DFT results

According to DFT (r2SCAN), Co at the Si position in MoSi2 [No. 139] has a ΔV_rel, 225-site supercell of 1.3 Å^3, a nearest defect atom–Si distance of 2.50 Å, an off-centre displacement of the Co defect atom from its site of 0.15 Å, a QTAIM charge of the Co defect atom of 0.07 e and a Co defect site moment along the supercell's total magnetic moment of 1.91 Bohr magnetons.
At the DD-r2SCAN level, F in an interstitial position adjacent to a Ge monovacancy in zinc-blende SiGe (an ordered alloy, in its lowest form at each charge) (remark: not checked against measurements) shows a relaxation volume of the defect with charge -2, electron chemical potential at the VBM of -2.3 Å^3, a trace of the relaxation volume tensor for q = -2, E_F at the CBM of 3.0 Å^3, a lowest (most negative or least positive) strain derivative of the formation energy among defect orientations, (001) biaxial tension, charge state -2, Fermi level at the valence band maximum of 13 meV/%, a maximum dE_f/dε over defect orientations for biaxial tensile strain in the (001) plane, q = -2, E_F at the VBM of 18 meV/%, a lowest slope of formation energy vs. tensile strain among defect orientations, uniaxial stress along [110], charge -2, Fermi level at the valence band maximum of -32 meV/% and a max ∂E_form/∂ε for [110] uniaxial stress, tension positive, maximum taken over orientations, charge state q = -2, ε_F = VBM of 49 meV/%.
According to DFT-PBEsol, Au in an interstitial position in Si (in the lowest form on its migration path) (remark: the same calculation in r2SCAN missed its lab check) has a relaxation volume of the defect with charge +1, electron chemical potential at the VBM of 17.9 Å^3 and a trace of the relaxation volume tensor for q = +1, E_F at the CBM of 14.9 Å^3.
According to DD-r2SCAN, Y at the Si position in beta-Si3N4 (in its lowest form at each charge) (remark: not checked against measurements) has a relaxation volume of the defect with charge -1, electron chemical potential at the VBM of 17.3 Å^3, a trace of the relaxation volume tensor for q = -1, E_F at the CBM of 15.1 Å^3, a dE_f/dε_∥ ((001) biaxial strain, tension positive, charge state -1, E_F = E_VBM) of -381 meV/%, a lowest slope of formation energy vs. tensile strain among defect orientations, uniaxial stress along [100], charge -1, Fermi level at the valence band maximum of -180 meV/% and a max ∂E_form/∂ε for [100] uniaxial stress, tension positive, maximum taken over orientations, charge state q = -1, ε_F = VBM of -57 meV/%.
According to DFT (r2SCAN), the B–vacancy complex in Ti [No. 194] (B next to 12 Ti) (remark: rough, from a coarse k-mesh) has an Ω_rel of -12.9 Å^3.
At the hybrid DFT (HSE06) level, vanadium in an interstitial position in Ge (in the lowest form on its migration path) (remark: a doubtful electronic state; the same calculation in r2SCAN missed its lab check) shows a relaxation volume of the defect with charge +1, electron chemical potential at the VBM of 12.3 Å^3 and a trace of the relaxation volume tensor for q = +1, E_F at the CBM of 20.4 Å^3.
According to DFT-PBEsol, interstitial Cl in 3C-SiC [F-43m] (in the lowest form on its migration path) (remark: a rival form or path lies close; not checked against measurements) has a relaxation volume of the defect with charge +1, electron chemical potential at the VBM of 17.1 Å^3 and a trace of the relaxation volume tensor for q = +1, E_F at the CBM of 16.5 Å^3.
According to DFT (r2SCAN), Li on Zn's site next to N on O's site in InGaZnO4 [P2/m] (with its cations ordered, in its lowest form at each charge) (remark: the pair may not be bound; not checked against measurements) has a relaxation volume of the defect with charge -2, electron chemical potential at the VBM of -2.9 Å^3, a trace of the relaxation volume tensor for q = -2, E_F at the CBM of -9.3 Å^3, a dE_f/dε_∥ ((001) biaxial strain, tension positive, charge state -2, E_F = E_VBM) of -125 meV/% and a formation energy strain slope, uniaxial tension ∥ [100], q = -2, E_F − E_VBM = 0 of -18 meV/%.